Calculated properties

Crystal & Space group & Case & Method & Remark & Result \\
\hline
MgHg2Zn5S8 & P3m1 & - & DFT-HSE06 & - & calculated widest gap near the Fermi level 1.725 eV; calculated gap between filled and empty levels 1.725 eV \\
Sc4SbTe3 & Cmmm & neutral Sc vacancy (next to 1 Sb and 5 Te), 32-atom host supercell, chemical potentials taken from the elemental phases & DFT (LDA) & doubtful: it includes the strain energy of another functional's geometry & formation energy 0.79 eV \\
TiNi4P2(001) & P4_2/mnm & 8.8 Å thick film & DFT-PBEsol & - & density of states within about 0.2 eV of the Fermi level 0.857 states/eV per atom \\
Nb4InGaC2 & P-6m2 & neutral C vacancy, 32-atom cell, from the pure elements & r2SCAN+SOC & - & formation energy 2.69 eV \\